Computed values

At the PBE0-D3(BJ)/SMD//B3LYP-D4 level, aqueous Si-C bond breaking with water as the reactant (Si(OH)$_3$-CH$_2$SiH$_3$ cluster for SiC or SiCO) (+2 explicit H2O, pure H2O, direct, no adduct) (remark: this method missed its lab check) shows a Gibbs energy barrier at 25 °C (largest rise from the reactants or any minimum reached first) of 182.5 kJ/mol and a log10 of the Eyring rate per bond in s⁻¹ (25 °C, in pure water) of -19.2.

According to PBE0-D3(BJ)/SMD//B3LYP-D4, the aqueous cleavage of the W-O bond of WO2(OH)-OWO2OH (a cluster model of WO3) by HF (3 further explicit waters, etchant at 1 mol/L, an alternative to the lowest path found, a path on which the metal first binds the new group) (remark: this method missed its lab check; the metal has fewer neighbors than in many solids, so may react far more easily than its film; the metal may hold too few waters; ωB97M-V's barriers on metals are below measured ones; forms with a further bridge, which can be much lower, were left out) has a Gibbs energy barrier at 25 °C (largest rise from the reactants or any minimum reached first) of 54.2 kJ/mol.